Computed values

Formula  System  Method  Remark  Principal ⁵³Cr hyperfine value (smallest in size) [MHz]  Principal ⁵³Cr hyperfine value (middle in size) [MHz]  Principal ⁵³Cr hyperfine value (largest in size) [MHz]  Core-polarization part of the isotropic ⁵³Cr hyperfine coupling [MHz]
silicon (Si)  nearest-neighbor Cr_i–Ga_Si pair, charge +1, spin 2, about Cs symmetry, nucleus: Cr with 1 Ga at 2.46 Å and 9 Si at 2.52 to 2.82 Å, part of the defect and with the most spin  HSE06  transition-metal guests' couplings missed their lab check; the orbital term is left out, and may be large  11.4  20.7  21.0  49.5